When a missing In atom near the Al2O3/InP(001) interface, In-terminated on the InP side (3.5 Å into the InP from interface 1, the upper cation-terminated (001) face of InP against Al2O3, at a site bonded to 4 P) is calculated with HSE06 (remark: one site in one model; one charge is only metastable; the defect moves or rebonds away from this site; this method missed its lab check; includes rebonding), the total mass-weighted displacement, 0/-3 is 23.3 amu^½ Å.
When the cleavage of the Cd–Se bond by HCl in water for the Cd(OH)(H2O)2-SeH cluster model of CdSe (3 further explicit waters, etchant at 1 mol/L, its parts already together, a path on which the metal first binds the new group) is calculated with LC-ωPBE-D3(BJ)/SMD//B3LYP-D4 (remark: this method missed its lab check; the metal has fewer neighbors than in many solids, so may react far more easily than its film; the metal may hold too few waters; ωB97M-V's barriers on metals are below measured ones), the maximum Gibbs energy rise from the reactants or any minimum to a later transition state at 25 °C is 49.1 kJ mol⁻¹ and the log10(k_Eyring/s⁻¹) per bond at 25 °C with 1 mol/L pre-associated etchant is 4.2.